First-principles data

| compound | case | functional | remark | isotropic part of the ¹³⁹La hyperfine tensor [MHz] | anisotropic HF constant b of ¹³⁹La (defined by A∥ = a + 2b) [MHz] |
|---|---|---|---|---|---|
| A-type lanthanum sesquioxide | Zn dopant on a La site (Zn_La), charge 0, spin 1/2, about Cs symmetry, nucleus: La with 7 O at 2.32 to 2.84 Å, 5.28 Å from the atom with the most spin, mean of 2 alike | r2SCAN on HSE06 geometries | a lower, rearranged state exists; the isotropic part lacks core polarization | 3.68 | 1.65 |